DFT results

PBEsol predicts that the (001) surface of GeSiN2O [P21] (9.6 Å film) has an ionization potential of 6.52 eV.
PBEsol predicts that a (110) film of GaP (about 8 Å thick, with N for the outermost P) has an ionization potential of 5.05 eV.
r2SCAN predicts that a (100)-oriented Al₅P₂As₃ surface [I-4m2] (7.9-Å-thick slab) has an ionization potential of 5.72 eV.
PBE gives a (11-20)-oriented HgSnNP surface [P3m1] (7.9-Å-thick slab) an ionization potential of 5.17 eV.
PBE0@PBE predicts that an ultrathin sheet of Sn₃ZnO₄ [Pmm2] (2-layer-thick film) (remark: doubtful) has an ionization potential of 4.79 eV.
PBE gives a (11-20) film of CdZn3S4 (about 8 Å thick (on the ordered crystal's own axes), with O for the outermost S) an ionization potential of 5.96 eV.
PBE predicts that an ultrathin sheet of HfSe₂ [P6₃/mmc] (1-layer slab) has an ionization potential of 6.33 eV.
LDA gives an ultrathin sheet of ZrTiSeS₂O₃ an ionization potential of 5.21 eV.
PBEsol gives a (010)-oriented Al₄As₃Sb surface [Cm] (8.2-Å-thick slab) an ionization potential of 5.24 eV.
LDA predicts that the (100) surface of β-Ga2O3 [C2/m] (17.9 Å film) has an ionization potential of 7.36 eV.
In experiments on CaF2 (Fm-3m), the ionisation energy is 11.96 eV (printed as work function, counted from valence band top). PBE predicts that a (010)-oriented cotunnite-type CaF₂ surface (7.1-Å-thick slab) has an ionization potential of 7.86 eV.
LDA predicts that a (11-20)-oriented Y₄CdAs₄S surface [R3m] (6.8-Å-thick slab) has an ionization potential of 4.13 eV.